Σ5(210) grain boundary in Cu, second form, with its roomy atom taken out
functional: PET-MAD (a learned potential)
segregation energy per defect: -1.33 eV
boundary energy: 0.978 J/m²
excess volume: 0.338 Å

Σ5(210) grain boundary of Rh doped interstitially with F at site 1
functional: PET-MAD (a learned potential)
segregation energy per defect: -1.37 eV
excess volume: 0.775 Å

Σ13(134) Cu grain boundary with S substituted at the tight site
functional: LDA (VASP, on a learned potential's structure)
segregation energy per defect: -1.10 eV
boundary energy: 0.491 J/m²

Σ9(221) grain boundary in Cu with C at interstitial sites 2 and 3
functional: PET-MAD (a learned potential)
segregation energy per defect: -0.283 eV
boundary energy: 0.402 J/m²
excess volume: 0.553 Å